First-principles data

| Formula | Space group | System | Functional | Remark | Result |
|---|---|---|---|---|---|
| amorphous In-Ga oxide (In:Ga = 3:1) | - | nearest metal to an H on metal at an O vacancy holding two H (charge 0) | LAK on r²SCAN geometries | such values missed their lab check; a learned potential made the glass | mean absolute ⁷¹Ga quadrupolar coupling constant C_Q over 9 sites where that atom is Ga 21.5 MHz; absolute ⁷¹Ga C_Q (lowest of 9 sites where that metal is Ga) 12.2 MHz; ⁷¹Ga nuclear quadrupole coupling constant C_Q (largest absolute value, 9 sites with Ga in that position) 34.3 MHz; 1σ spread in the absolute ⁷¹Ga quadrupole coupling constant C_Q across 9 sites where the atom is Ga 8.2 MHz; mean ⁷¹Ga NQCC magnitude C_Q, averaged over the 6 sites bonded to 3 O and 1 H 19.7 MHz; mean ⁷¹Ga NQCC magnitude C_Q, averaged over the 3 sites bonded to 4 O and 1 H 25.0 MHz |
| amorphous oxide of In and Ga in the atomic ratio 1:1 | - | O atom (neighbours Ga at 1.87 Å (which has 5 O), In at 2.09 Å (5 O), In at 2.12 Å (5 O); 2.28 Å from the defect) at an O vacancy (charge +2; the missing O was bonded to 2 In and 2 Ga; nearest metals Ga at 2.0 Å, Ga at 2.1 Å, In at 2.4 Å, In at 2.5 Å and Ga at 3.2 Å), 1 eV broadening, energy scale calibrated to ZnO's measured peak | r²SCAN with a full core hole | not checked against measurements; a learned potential made the glass | absolute height of the 1st of 2 peaks in the oxygen K-edge absorption spectrum 1.21 Mb; O K-edge XAS peak cross-section (peak 2 of 2) 0.67 Mb |
| AlMo<sub>3</sub> | Pm-3n, cubic | Na at the Al position | r2SCAN | - | partial charge on sodium from Bader analysis 0.69 e; Na magnetic moment 0 μB; Ω<sub>rel</sub> 2.8 Å³; nearest Na–Mo separation 2.79 Å |
| amorphous oxide of In and Ga in the atomic ratio 1:5 | - | O atom (of a hydroxyl; neighbours Ga at 1.85 Å (which has 4 O), In at 2.12 Å (6 O); H at 1.019 Å; 1.02 Å from the defect) at interstitial H (charge +1; as a hydroxyl; nearest metals Ga at 2.4 Å, Ga at 2.5 Å, In at 2.5 Å, Ga at 2.7 Å and Ga at 3.3 Å) | r²SCAN ΔSCF | a learned potential made the glass; without the cell's charged background, about 0.2 eV higher per unit of positive charge | O 1s XPS binding energy shift vs. the mean over O atoms in the defect-free film 0.69 eV |
| CH<sub>2</sub>OH adsorbed on Ru(0001) precovered with 1.3 cod per nm² | - | 1.59 nm² cell, cod: 1,5-cyclooctadiene | RPBE//rev-vdW-DF2 | the same calculation in rev-vdW-DF2 missed its lab check on clean surfaces | energy of formation from CH<sub>4</sub>(g), H<sub>2</sub>O(g) and H<sub>2</sub>(g) 1.85 eV |
| bilayer of H-MoSeTe (Se-Mo-Te from the bottom) sliding from AbA BaB to AbA CbC stacking | - | sites lettered from the bottom, anions in capitals | rev-vdW-DF2 | not checked against measurements | lattice const. (fixed to the 1L value) 3.409 Å; Δ(V<sub>vac</sub>,top − V<sub>vac</sub>,bottom) -55.3 mV; half the magnitude of the change in 2D out-of-plane polarization on switching 0.245 pC/m |
| initially bare rutile GeO2(110), after adsorbing 0.9 HCl per nm² | - | reaction HCl(g) → HCl(surface, split or whole), 1.07 nm² cell | HSE06//r²SCAN+rVV10 | not checked against measurements; sensitive to the slab's thickness | mean reaction energy between zero coverage and this coverage -1.50 eV |
| Cu_3 on unpassivated Ge(100) p(2×2) (buckled-dimer reconstruction) | - | lowest form found, unreacted with the surface | PBEsol | the same calculation in r2SCAN+rVV10 missed its lab check; an atom lies within the surface; may include a change of the surface itself; includes the cost of raising sunken adatoms to the surface | E<sub>b</sub> = [n E<sub>adatom</sub>/slab − E<sub>cluster</sub>/slab − (n − 1) E<sub>slab</sub>]/n -0.18 eV; E_(N−1) + E<sub>1</sub> − E<sub>N</sub> (adsorbed clusters and isolated adatom) -0.42 eV |
| substitutional nitrogen (N_O) near the interface in an amorphous Al<sub>2</sub>O<sub>3</sub>-on-InGaZnO<sub>4</sub> stack, both layers amorphous | - | 6.6 Å into the amorphous InGaZnO4 from interface 2, at a site bonded to 2 Ga + 1 In + 1 Zn | HSE06 | one site in one model; includes a wider rearrangement of the stack; not converged with the cell's size; its depth differs with its charge; this method missed its lab check | Hubbard U of the defect level, U_eff, with q = 0 as the middle charge state -0.86 eV |
| low quartz (O<sub>2</sub>Si) | - | K in an interstitial position next to C at the O position, net spin 1 μB at charge +2 and 2 μB at charge +1, in a metastable form at charge +1 | HISS | it has rearranged away from the named sites; a lower electronic state was found; the carrier changes its orbital on the way; one vibration describes it poorly; such barriers missed their lab check, and real ones can be far lower | classical hole capture barrier at charge +1 from the configuration coordinate diagram 0.02 eV |
| cubic AlAs | - | Cr at the Al position, charge -1, 4 unpaired electrons | r2SCAN | - | distance of the chromium atom from its nominal lattice position 0.01 Å |
| single F-for-O substitution in amorphous-phase InGaZnO<sub>4</sub> | - | at an O site originally bonded to Zn at 1.92 Å, Zn at 1.95 Å, In at 2.09 Å, Zn at 2.22 Å | r2SCAN | a learned potential made the glass; not checked against measurements; one site in one model | Fermi level, counted upwards from the conduction band minimum, at which the ion takes two electrons and parts into a neutral O vacancy and a distant ion (charge +1) 0.67 eV |